Computed values

SnGe3SeSTe2 (Pm); hybrid DFT (HSE06) (remark: doubtful: it includes the strain energy of another functional's geometry); energy of mixing ΔE_mix (reference states: SnGe₃Se₂Te₂ and SnGe₃S₂Te₂, both in space group Pm): -4.201 meV atom⁻¹